HSE06 ΔSCF on r²SCAN geometries run on amorphous InGaZnO4 (cooled at 3 K/ps), O atom (neighbours Ga at 1.83 Å (which has 5 O), In at 2.11 Å (5 O), In at 2.20 Å (6 O)), defect-free, quenched sample 1 (remark: not checked against measurements; a learned potential made the glass) finished: core-level O 1s binding-energy shift (relative to its element's mean in the defect-free film) = -0.84 eV